ordered Sb₂S₁.₅Te₁.₅, neutral Vac_Te defect (6-fold site) in a sheet, 20-atom cell, from the pure elements
functional: PET-MAD-S 1.6+D3(BJ) (machine-learned potential)
E_f: 1.27 eV

antiperovskite OPbSr₃ (space group Pm-3m, #221), neutral Vac_Pb defect, 40-atom cell, from the pure elements
functional: MACE-MPA-0 (machine-learned potential)
E_f: 3.19 eV

ordered In₀.₂₅Sc₀.₇₅N (space group Pmm2, #25), Mn_Sc defect (site 3 of 3), under +2% of biaxial strain in the (001) plane ({10-10} on the underlying hexagonal axes), 1 in 12
functional: DFT-PBE
a-axis lattice constant: 3.819 Å
lattice parameter b: 4.669 Å
unit-cell edge length c: 6.309 Å
avg. dopant–NN distance (5 neighbors): 2.126 Å
volumetric strain based on volume per atom: -0.663 %

PbSb2O6-type SrSb2O6 (space group P-31m), (11-20) surface, 8.0 Å film
functional: DFT-HSE06
ionization energy: 8.31 eV

As₃Ga₇PSb₃ (space group P1, #1)
functional: DFT-PBEsol
remark: doubtful: it includes the strain energy of another functional's geometry
E_mix (ref. Ga₇As₄Sb₃ and Ga₇P₄Sb₃, both R3): 0.151 meV atom⁻¹

CHfNZr (space group R3m, #160), O_N defect, 1 in 7
functional: DFT-PBE
electronic density of states near the Fermi level (within about 0.4 eV): 0.240 states/eV per atom

O₉Pb₃SnTi₂ (space group P4mm, #99), neutral Hᵢ defect, 30-atom cell
functional: DFT (LDA)
remark: doubtful: the moment doesn't fit the electron count, so bands are partly filled on this k-mesh
cell spin magnetic moment: 0.624 μ_B
largest local magnetic moment (spin contribution): 0.220 μ_B

Mg₄Na₄P₃Sb (space group Cm, #8)
functional: DFT-PBEsol
S-wave velocity of the polycrystalline material: 2.711 km s⁻¹
θD from elastic constants: 301.7 K